DFT results

PET-OMat-S (machine-learned potential) run on HgZnTe2 (P-4m2), under uniaxial strain of -1.5% in the [001] direction (remark: without LO-TO splitting) finished: top optical phonon = 159 cm⁻¹
PBEsol run on B2 NiAl (remark: without LO-TO splitting) finished: top optical phonon = 303 cm⁻¹
PBEsol run on TiSi (Cmmm), under uniaxial strain of -2.4% in the [001] direction (remark: without LO-TO splitting) finished: top optical phonon = 380 cm⁻¹
PET-OMAD-S (machine-learned potential) run on γ-TiAl (P4/mmm), using the TiGa cell parameters (remark: without LO-TO splitting) finished: top optical phonon = 339 cm⁻¹